Computed values

At the GGA-PBEsol level, ordered K$_{2}$Na$_{0.25}$Li$_{0.75}$As [Imm2, orthorhombic] shows an E$_{f}$ of -0.40 eV/atom.
According to GGA-PBEsol, Fe$_{2}$ZrGa$_{2}$ [I4/mmm, tetragonal] has a net spin moment of 0.81 μ_B/atom.
According to rVV10, NbRu$_{2}$Al$_{6}$ [Fmmm, orthorhombic] has a calculated band gap of 0.00 eV.
At the N12 level, TiNi$_{2}$Pt [P4/mmm, tetragonal] (+3% biaxial strain in the (001) plane) shows a calculated band gap of 0.00 eV.